Calculated properties

Crystal & Symmetry & Case & Functional & Remark & Mean electron effective mass [m_e] \\
\hline
La2ZnPtO6 & P21/c & - & DFT-PBEsol & doubtful & 1.32 \\
tetragonal MgSn$_{3}$O$_{4}$ & I4mm & 2D sheet, 1-layer & rev-vdW-DF2 & doubtful: differences from other cells or methods may come from unequal k-meshes, smearings or other settings & 0.45 \\
KLi₂LuSb₂ & C2/m & - & MS1 & doubtful & 0.56 \\
rhombohedral Cs$_{3}$RbSc$_{4}$S$_{8}$ & R3m & - & SG4 & - & 0.63 \\
Al5P4Sb & I-4 & - & DFT-PBEsol & doubtful & 0.32 \\
monoclinic ZrSn$_{2}$S$_{4}$Se$_{2}$ & C2/m & - & r2SCAN+D3(BJ) & - & 0.74 \\
orthorhombic Rb$_{2}$LiAs & Cmcm & - & rMS-RPBEl & - & 0.21 \\
monoclinic In$_{5}$GaAs$_{2}$Sb$_{4}$ & C2 & - & HISS & - & 0.03 \\
monoclinic ordered Hg$_{0.25}$Zn$_{0.75}$Te & Cm & - & DFT (r2SCAN) & - & 0.08 \\
triclinic CuAgHPS$_{4}$ & P1 & - & DFT (r2SCAN) & doubtful: two programs disagree under PBEsol & 0.62 \\
triclinic La$_{3}$AuS$_{6}$ & P-1 & - & PBEsol+D3 & - & 1.20 \\
Tl4ZnHgSn2S8 & P2 & - & SCAN+rVV10 & - & 0.79 \\